Computed values

Formula; Symmetry; Method; Remark; Volume [Å³ per atom]
orthorhombic Sr2PdO4; Pbam; r2SCAN; -; 14.2
triclinic Cu3Nb2O8; P-1; r2SCAN; not the ground state; 11.5
monoclinic Pt3Au2; C2/m; EAM (force field); -; 15.8
tetragonal CoPdNi4; P4mm; r2SCAN+rVV10; -; 11.3
trigonal TiTa6Nb2; P-3m1; MACE-MPA-0 (machine-learned potential); -; 18.1
tetragonal Co2NiB; I-4; r2SCAN; -; 9.1
Ir12NiRu3; Immm; r2SCAN; -; 14.0
monoclinic Cs3BAs2; C2/c; PET-OMat-S (machine-learned potential); -; 41.2
Cd4I5Br3; Pm; rVV10; doubtful: it relaxed to a cell whose proportions differ from the given one's by over 8%; 34.0
tetragonal SrCaSO; I4_1md; HSE06; -; 20.7
orthorhombic CaPtSi; Pnma; r2SCAN; -; 18.6
RhPd3Au5; Imm2; PBEsol; -; 15.7